Simulation summary

Ba4FeNbO8 (space group P21/c) by hybrid DFT (HSE06) => computed least direct gap 4.24 eV, density 5.82 g/cm³, energy above competing phases -20 meV/atom
half-Heusler AlLiSi, (110) slab by DFT (r2SCAN) => surface energy 0.93 J/m²
Al2Cu2Te3Se (space group No. 5) by HSE06+D3 => net moment 0.00 μB per atom
Y3Si (space group No. 62), (011) slab by DFT (r2SCAN) => surface energy 1.16 J/m²
CuFe2Ge2 (space group No. 51), (010) slab by DFT (r2SCAN) => surface energy 1.45 J/m²
Fe4Mn3 (space group No. 139), (110) slab by DFT (r2SCAN) => surface energy 2.03 J/m²
AlHS (space group No. 58) by r2SCAN+rVV10 => energy of formation -0.69 eV per atom
W2Rb2O7 (space group No. 14) by DFT (r2SCAN) => volume 15.5 Å³ per atom
Au2Rb3Br (space group No. 139) by DFT (r2SCAN) => energy of formation -0.83 eV per atom
In2Ti6O (space group No. 12), (110) slab by DFT (r2SCAN) => work function 4.26 eV
MgLi2H4 (space group No. 65) by DFT (r2SCAN) => net moment 0.00 μB per atom
CdAl4As4S (space group Cm) by r2SCAN+rVV10 => density 3.98 g/cm³, energy above competing phases 4 meV/atom, cohesive energy 3.82 eV/atom
Co2MnAl (space group Fm-3m) by DFT (r2SCAN) => density 7.31 g/cm³, energy above competing phases 8 meV/atom, cohesive energy 4.42 eV/atom, states at Fermi level 0.41 per eV per atom
Al5FeMn4 (space group No. 123) by DFT (r2SCAN) => net moment 0.00 μB per atom
ScSb5O9 (space group No. 8) by G₀W₀@r2SCAN (with r2SCAN's spin-orbit coupling added) => computed least direct gap by G0W0 with spin-orbit coupling 4.00 eV, computed excess of the least direct gap over the band gap by G0W0 with spin-orbit coupling 0.26 eV
AgAlS2O8 (space group No. 12) by r2SCAN+rVV10 => bulk modulus 67 GPa